Q: What does optB88-vdW give for Al2Zr5C3 in R-3m, No. 166 (+1.5% [11-20] uniaxial strain)?
A: The density of states within about 0.2 eV of the Fermi level is 0.300 states/eV per atom.

Task: estimate the MACE-MPA-0 (machine-learned potential) result for TaBi2PO8 in Cm, No. 8 (remark: without LO-TO splitting).
Answer: highest zone-center phonon 887 cm⁻¹